Simulation summary

1. GaAs (F-43m), interstitial Zn at the Ga core of the perfect 60° dislocation, Burgers vector 1/2⟨110⟩, line along ⟨110⟩, glide plane (111), core structure: glide set, with a 5/7 ring and a single period, one defect per 16.0 Å of line: r²SCAN (remark: this method missed its lab check in Si; the core shifts or is rebuilt, so it depends on the defects' spacing) binding energy to the dislocation (positive = attractive) at a Fermi level 0.16 eV above the VBM 0.80 eV, binding energy to the dislocation (positive = attractive) at a Fermi level 0.72 eV above the VBM 1.92 eV
2. SiC (carborundum) (P6$_{3}$mc, hexagonal), substitutional Ga on the Si site at the Si-core vacancy-type Frank partial, 4H polytype, Burgers vector 1/4[0001], line along ⟨11-20⟩, fault plane (0001), lowest core structure found, one defect per 12.3 Å of line: HSE06 on r2SCAN geometries (remark: the same calculation in r2SCAN missed its lab check in Si; the clean core has a lower form, which was corrected for) binding energy to the dislocation (positive = attractive) at a Fermi level 0.59 eV above the VBM 2.92 eV, binding energy to the dislocation (positive = attractive) at a Fermi level 2.27 eV above the VBM 0.77 eV
3. Si (elemental silicon) (Fd$\bar{3}$m, cubic), V on an interstitial site at the Frank sessile partial dislocation of interstitial type, Burgers vector 1/3⟨111⟩, line along ⟨110⟩, fault plane (111), core structure: 5/7 ring, with every atom fourfold, one defect per 15.4 Å of line: r²SCAN (remark: this method missed its lab check) E$_{b}$ to the dislocation (E$_{b}$ > 0 attractive), E$_{F}$ at midgap, q$_{core}$ = 0, q$_{bulk}$ = +1 0.61 eV, E$_{b}$ to the dislocation (q = +2, E$_{b}$ > 0 attractive) 0.31 eV, E$_{b}$ to the dislocation (q = +1, E$_{b}$ > 0 attractive) 0.47 eV, E$_{b}$ to the dislocation (q = 0, E$_{b}$ > 0 attractive) 0.79 eV
4. Ge (germanium) (Fd$\bar{3}$m, cubic), Se substituting for Ge at the Lomer dislocation, Burgers vector 1/2⟨110⟩, line along ⟨110⟩, glide plane (001), core structure: 5/7 ring, one defect per 16.1 Å of line: HSE06 on r2SCAN geometries (remark: the same calculation in r2SCAN missed its lab check in Si; may be much too strong, as the cell's other dislocations add to the shear; an electronic state is unsure; the crystal between the cell's cores is strongly sheared) binding energy to the dislocation (positive = attractive) at a Fermi level 0.05 eV above the VBM 0.73 eV, binding energy to the dislocation (positive = attractive) at a Fermi level 0.14 eV above the VBM 0.73 eV